- non-crystalline Ga-Zn oxide of metal composition Ga:Zn = 1:1, O atom (bonded to 3 Ga and 1 Zn; to 2 Ga and 1 Zn without the defect; 3.54 Å from the defect) at an O vacancy holding one H (charge -1; as H on metal; the missing O was bonded to 1 Ga and 3 Zn; nearest metals Zn at 1.7 Å, Zn at 1.9 Å, Ga at 2.2 Å, Zn at 2.6 Å and Ga at 3.2 Å): r²SCAN (remark: not checked against measurements; a learned potential made the glass; metals trap two of the electrons; without the cell's charged background, about 0.2 eV higher per unit of positive charge; with the core hole its sign may differ) initial-state O 1s core-level shift (CLS) from the mean O binding energy in the defect-free film -0.83 eV, initial-state O 1s core-level binding energy shift relative to the same atom in the defect-free structure 0.01 eV
- amorphous InGaZnO_x (In/Ga/Zn molar ratio 4/1/1), O atom (bonded to 2 In, 1 Ga and 1 Zn; 2.77 Å from the defect) at an O vacancy with one H 4.2 Å away (charge -1; as H on metal; the missing O was bonded to 1 In and 2 Ga; the metals nearest to the vacant site are Zn at 1.7 Å, In at 1.8 Å, In at 2.3 Å, In at 2.4 Å and Ga at 3.5 Å): r²SCAN (remark: not checked against measurements; a learned potential made the glass; metals trap two of the electrons, and in HSE06 such forms are almost never as stable as charge +1; without the cell's charged background, about 0.2 eV higher per unit of positive charge; with the core hole its sign may differ) initial-state O 1s core-level shift (CLS) from the mean O binding energy in the defect-free film 0.04 eV, initial-state O 1s core-level binding energy shift relative to the same atom in the defect-free structure 0.15 eV
- non-crystalline In-Zn oxide of metal composition In:Zn = 1:2, O atom (bonded to 5 Zn; 2.80 Å from the defect) at an O vacancy with one H 2.9 Å away (charge -1; as H on metal; the missing O was bonded to 4 Zn; the metals nearest to the vacant site are Zn at 1.5 Å, Zn at 1.6 Å, Zn at 1.8 Å, Zn at 2.3 Å and Zn at 3.2 Å): r²SCAN (remark: not checked against measurements; a learned potential made the glass; it may ionize in a larger cell; metals trap two of the electrons, and in HSE06 such forms are almost never as stable as charge +1; without the cell's charged background, about 0.2 eV higher per unit of positive charge; with the core hole its sign may differ) initial-state O 1s core-level shift (CLS) from the mean O binding energy in the defect-free film -0.06 eV, initial-state O 1s core-level binding energy shift relative to the same atom in the defect-free structure 0.01 eV
- amorphous In-Ga oxide (In:Ga = 1:2), O atom (bonded to 2 In and 2 Ga; 3.26 Å from the defect) at an O vacancy holding one H (charge +1; as H on metal; the missing O was bonded to 1 In and 2 Ga; nearest metals Ga at 1.7 Å, In at 2.2 Å, Ga at 2.4 Å, In at 3.2 Å and Ga at 3.6 Å): r²SCAN (remark: not checked against measurements; a learned potential made the glass; without the cell's charged background, about 0.2 eV higher per unit of positive charge; with the core hole its sign may differ) initial-state O 1s core-level shift (CLS) from the mean O binding energy in the defect-free film 0.69 eV, initial-state O 1s core-level binding energy shift relative to the same atom in the defect-free structure 0.14 eV
- non-crystalline In-Ga oxide of metal composition In:Ga = 3:1, O atom (bonded to 3 In; 3.77 Å from the defect) at an O vacancy (charge 0; the missing O was bonded to 3 In and 1 Ga; nearest metals In at 1.7 Å, In at 2.0 Å, Ga at 2.4 Å, In at 2.7 Å and In at 3.6 Å): r²SCAN (remark: not checked against measurements; a learned potential made the glass; with the core hole its sign may differ) initial-state O 1s core-level shift (CLS) from the mean O binding energy in the defect-free film -0.10 eV, initial-state O 1s core-level binding energy shift relative to the same atom in the defect-free structure 0.00 eV
- non-crystalline In-Ga oxide of metal composition In:Ga = 2:1, O atom (bonded to 2 In and 1 Ga; 3.88 Å from the defect) at interstitial H (charge +1; as a hydroxyl; nearest metals In at 2.5 Å, In at 2.5 Å, In at 2.6 Å, In at 2.9 Å and Ga at 3.0 Å): r²SCAN (remark: not checked against measurements; a learned potential made the glass; without the cell's charged background, about 0.2 eV higher per unit of positive charge; with the core hole its sign may differ) initial-state O 1s core-level shift (CLS) from the mean O binding energy in the defect-free film -0.22 eV, initial-state O 1s core-level binding energy shift relative to the same atom in the defect-free structure 0.09 eV
- amorphous In-Ga-Zn oxide (In:Ga:Zn = 3:2:1), O atom (bonded to 2 In and 1 Zn; 2.38 Å from the defect) at an O vacancy (charge +2; the missing O was bonded to 1 Ga and 3 Zn; nearest metals Zn at 2.4 Å, Zn at 2.5 Å, Zn at 2.6 Å, Ga at 2.7 Å and In at 3.1 Å): r²SCAN (remark: not checked against measurements; a learned potential made the glass; without the cell's charged background, about 0.2 eV higher per unit of positive charge; with the core hole its sign may differ) initial-state O 1s core-level shift (CLS) from the mean O binding energy in the defect-free film -0.60 eV, initial-state O 1s core-level binding energy shift relative to the same atom in the defect-free structure 0.20 eV
- non-crystalline In-Ga oxide of metal composition In:Ga = 1:1, O atom (bonded to 1 In and 2 Ga; 3.07 Å from the defect) at an O vacancy with one H 2.6 Å away (charge -1; as H on metal; the missing O was bonded to 2 In and 1 Ga; the metals nearest to the vacant site are Ga at 1.6 Å, In at 1.9 Å, In at 2.0 Å, Ga at 3.6 Å and In at 3.7 Å): r²SCAN (remark: not checked against measurements; a learned potential made the glass; metals trap two of the electrons, and in HSE06 such forms are almost never as stable as charge +1; without the cell's charged background, about 0.2 eV higher per unit of positive charge; with the core hole its sign may differ) initial-state O 1s core-level shift (CLS) from the mean O binding energy in the defect-free film -0.22 eV, initial-state O 1s core-level binding energy shift relative to the same atom in the defect-free structure -0.27 eV
- amorphous Ga$_{2}$O$_{3}$, O atom (bonded to 4 Ga; 3.95 Å from the defect) at an O vacancy (charge 0; the missing O was bonded to 4 Ga; nearest metals Ga at 1.2 Å, Ga at 1.7 Å, Ga at 2.2 Å, Ga at 2.5 Å and Ga at 3.5 Å): r²SCAN (remark: not checked against measurements; a learned potential made the glass; with the core hole its sign may differ) initial-state O 1s core-level shift (CLS) from the mean O binding energy in the defect-free film 0.34 eV, initial-state O 1s core-level binding energy shift relative to the same atom in the defect-free structure 0.23 eV
- amorphous InGaZnO_x (In/Ga/Zn molar ratio 1/4/1), O atom (bonded to 1 In and 2 Ga; 3.54 Å from the defect) at interstitial H (charge -1; as H on metal; nearest metals Ga at 1.6 Å, Ga at 2.1 Å, In at 3.1 Å, Ga at 3.3 Å and Ga at 3.4 Å): r²SCAN (remark: not checked against measurements; a learned potential made the glass; usually not the lowest form at this charge; includes a lasting rearrangement of the glass; without the cell's charged background, about 0.2 eV higher per unit of positive charge; with the core hole its sign may differ) initial-state O 1s core-level shift (CLS) from the mean O binding energy in the defect-free film 0.06 eV, initial-state O 1s core-level binding energy shift relative to the same atom in the defect-free structure -0.06 eV
- amorphous InGaZnO_x (In/Ga/Zn molar ratio 1/3/6), O atom (bonded to 4 Zn; 3.50 Å from the defect) at an O vacancy (charge +2; the missing O was bonded to 1 Ga and 2 Zn; nearest metals Zn at 1.8 Å, Ga at 2.4 Å, Zn at 2.5 Å, Zn at 2.7 Å and Ga at 2.8 Å): r²SCAN (remark: not checked against measurements; a learned potential made the glass; includes a lasting rearrangement of the glass; without the cell's charged background, about 0.2 eV higher per unit of positive charge; with the core hole its sign may differ) initial-state O 1s core-level shift (CLS) from the mean O binding energy in the defect-free film -0.12 eV, initial-state O 1s core-level binding energy shift relative to the same atom in the defect-free structure -0.11 eV
- amorphous InGaZnO_x (In/Ga/Zn molar ratio 2/1/3), O atom (neighbours Zn at 2.04 Å (which has 5 O), In at 2.07 Å (4 O), In at 2.12 Å (5 O), Zn at 2.14 Å (5 O); 2.73 Å from the defect) at an O vacancy (charge 0; the missing O was bonded to 2 In and 1 Zn; nearest metals In at 1.7 Å, In at 2.2 Å, Zn at 2.4 Å, In at 3.0 Å and In at 3.1 Å): r²SCAN (remark: not checked against measurements; a learned potential made the glass; with the core hole its sign may differ) initial-state O 1s core-level shift (CLS) from the mean O binding energy in the defect-free film 0.15 eV, initial-state O 1s core-level binding energy shift relative to the same atom in the defect-free structure 0.27 eV
- amorphous InGaZnO_x (In/Ga/Zn molar ratio 3/1/1), O atom (bonded to 2 In and 1 Ga; 3.73 Å from the defect) at an O vacancy (charge +2; the missing O was bonded to 2 In and 1 Ga; nearest metals Ga at 1.7 Å, In at 2.1 Å, In at 2.3 Å, In at 3.2 Å and Ga at 3.3 Å): r²SCAN (remark: not checked against measurements; a learned potential made the glass; without the cell's charged background, about 0.2 eV higher per unit of positive charge; with the core hole its sign may differ) initial-state O 1s core-level shift (CLS) from the mean O binding energy in the defect-free film -0.16 eV, initial-state O 1s core-level binding energy shift relative to the same atom in the defect-free structure 0.10 eV
- amorphous In-Ga-Zn oxide (In:Ga:Zn = 1:2:1), O atom (bonded to 2 Ga and 1 Zn; 2.71 Å from the defect) at interstitial H (charge -1; as H on metal; nearest metals Ga at 1.6 Å, Zn at 2.6 Å, Ga at 2.8 Å, Zn at 2.9 Å and In at 3.0 Å): r²SCAN (remark: not checked against measurements; a learned potential made the glass; usually not the lowest form at this charge; includes a lasting rearrangement of the glass; without the cell's charged background, about 0.2 eV higher per unit of positive charge; with the core hole its sign may differ) initial-state O 1s core-level shift (CLS) from the mean O binding energy in the defect-free film -0.28 eV, initial-state O 1s core-level binding energy shift relative to the same atom in the defect-free structure -0.15 eV
- non-crystalline Ga-Zn oxide of metal composition Ga:Zn = 1:2, O atom (bonded to 1 Ga and 3 Zn; 3.74 Å from the defect) at interstitial H (charge -1; as a hydroxyl; nearest metals Zn at 2.4 Å, Ga at 2.6 Å, Zn at 2.6 Å, Ga at 2.6 Å and Zn at 3.0 Å): r²SCAN (remark: not checked against measurements; a learned potential made the glass; metals trap two of the electrons, and in HSE06 such forms are almost never as stable as charge +1; without the cell's charged background, about 0.2 eV higher per unit of positive charge; with the core hole its sign may differ) initial-state O 1s core-level shift (CLS) from the mean O binding energy in the defect-free film 0.09 eV, initial-state O 1s core-level binding energy shift relative to the same atom in the defect-free structure -0.10 eV
- amorphous Ga-Zn oxide (Ga:Zn = 5:1), O atom (bonded to 1 Ga and 2 Zn; to 2 Ga and 2 Zn without the defect; 2.48 Å from the defect) at an O vacancy holding one H (charge +1; as H on metal; the missing O was bonded to 2 Ga and 1 Zn; nearest metals Ga at 1.8 Å, Ga at 2.2 Å, Zn at 2.4 Å, Ga at 2.9 Å and Ga at 3.1 Å): r²SCAN (remark: not checked against measurements; a learned potential made the glass; without the cell's charged background, about 0.2 eV higher per unit of positive charge; with the core hole its sign may differ) initial-state O 1s core-level shift (CLS) from the mean O binding energy in the defect-free film -0.46 eV, initial-state O 1s core-level binding energy shift relative to the same atom in the defect-free structure 0.14 eV
- amorphous InGaZnO_x (In/Ga/Zn molar ratio 2/1/2), O atom (bonded to 1 In, 1 Ga and 2 Zn; 3.16 Å from the defect) at an O vacancy (charge +2; the missing O was bonded to 2 In and 1 Ga; nearest metals Ga at 2.0 Å, In at 2.2 Å, In at 2.5 Å, Ga at 3.3 Å and Zn at 3.6 Å): r²SCAN (remark: not checked against measurements; a learned potential made the glass; includes a lasting rearrangement of the glass; without the cell's charged background, about 0.2 eV higher per unit of positive charge; with the core hole its sign may differ) initial-state O 1s core-level shift (CLS) from the mean O binding energy in the defect-free film 0.34 eV, initial-state O 1s core-level binding energy shift relative to the same atom in the defect-free structure -0.14 eV
- amorphous In-Zn oxide (In:Zn = 5:1), O atom (bonded to 2 In and 2 Zn; 2.55 Å from the defect) at interstitial H (charge +1; as a hydroxyl; nearest metals Zn at 2.5 Å, In at 2.6 Å, In at 2.6 Å, In at 3.0 Å and Zn at 3.2 Å): r²SCAN (remark: not checked against measurements; a learned potential made the glass; without the cell's charged background, about 0.2 eV higher per unit of positive charge; with the core hole its sign may differ) initial-state O 1s core-level shift (CLS) from the mean O binding energy in the defect-free film 0.14 eV, initial-state O 1s core-level binding energy shift relative to the same atom in the defect-free structure 0.05 eV
- amorphous In-Ga oxide (In:Ga = 1:5), O atom (bonded to 3 Ga; 3.01 Å from the defect) at interstitial H (charge +1; as a hydroxyl; nearest metals Ga at 2.2 Å, Ga at 2.5 Å, In at 2.6 Å, Ga at 2.8 Å and Ga at 3.0 Å): r²SCAN (remark: not checked against measurements; a learned potential made the glass; without the cell's charged background, about 0.2 eV higher per unit of positive charge; with the core hole its sign may differ) initial-state O 1s core-level shift (CLS) from the mean O binding energy in the defect-free film 0.25 eV, initial-state O 1s core-level binding energy shift relative to the same atom in the defect-free structure 0.22 eV
- amorphous InGaZnO_x (In/Ga/Zn molar ratio 2/3/1), O atom (neighbours Ga at 1.93 Å (which has 4 O), In at 2.22 Å (6 O), Zn at 2.22 Å (4 O), In at 2.34 Å (6 O); 3.91 Å from the defect) at an O vacancy (charge +2; the missing O was bonded to 1 In and 2 Ga; nearest metals In at 1.9 Å, Ga at 2.5 Å, Ga at 2.6 Å, Ga at 3.0 Å and Ga at 3.3 Å): r²SCAN (remark: not checked against measurements; a learned potential made the glass; without the cell's charged background, about 0.2 eV higher per unit of positive charge; with the core hole its sign may differ) initial-state O 1s core-level shift (CLS) from the mean O binding energy in the defect-free film 0.60 eV, initial-state O 1s core-level binding energy shift relative to the same atom in the defect-free structure 1.19 eV
- amorphous InGaZnO4 of low density (5.53 g/cm³), O atom (bonded to 2 In and 1 Zn; 3.93 Å from the defect) at an O vacancy with one H 2.2 Å away (charge -1; as H on metal; the missing O was bonded to 2 In and 1 Ga; the metals nearest to the vacant site are In at 1.4 Å, In at 1.9 Å, Ga at 2.9 Å, Zn at 3.0 Å and Ga at 3.1 Å): r²SCAN (remark: not checked against measurements; a learned potential made the glass; it may ionize in a larger cell; metals trap two of the electrons, and in HSE06 such forms are almost never as stable as charge +1; without the cell's charged background, about 0.2 eV higher per unit of positive charge; with the core hole its sign may differ) initial-state O 1s core-level shift (CLS) from the mean O binding energy in the defect-free film -0.35 eV, initial-state O 1s core-level binding energy shift relative to the same atom in the defect-free structure -0.09 eV
- non-crystalline In-Zn oxide of metal composition In:Zn = 1:5, O atom (bonded to 2 In and 2 Zn; 3.18 Å from the defect) at interstitial H (charge +1; as a hydroxyl; nearest metals Zn at 2.2 Å, Zn at 2.4 Å, Zn at 2.5 Å, Zn at 2.6 Å and Zn at 3.0 Å): r²SCAN (remark: not checked against measurements; a learned potential made the glass; includes a lasting rearrangement of the glass; without the cell's charged background, about 0.2 eV higher per unit of positive charge; with the core hole its sign may differ) initial-state O 1s core-level shift (CLS) from the mean O binding energy in the defect-free film -0.15 eV, initial-state O 1s core-level binding energy shift relative to the same atom in the defect-free structure 0.21 eV
- non-crystalline Ga-Zn oxide of metal composition Ga:Zn = 2:1, O atom (bonded to 1 Ga and 3 Zn; 2.84 Å from the defect) at an O vacancy holding one H (charge +1; as H on metal; the missing O was bonded to 2 Ga and 2 Zn; nearest metals Zn at 1.9 Å, Ga at 1.9 Å, Zn at 2.4 Å, Ga at 2.4 Å and Zn at 3.4 Å): r²SCAN (remark: not checked against measurements; a learned potential made the glass; without the cell's charged background, about 0.2 eV higher per unit of positive charge; with the core hole its sign may differ) initial-state O 1s core-level shift (CLS) from the mean O binding energy in the defect-free film 0.23 eV, initial-state O 1s core-level binding energy shift relative to the same atom in the defect-free structure 0.26 eV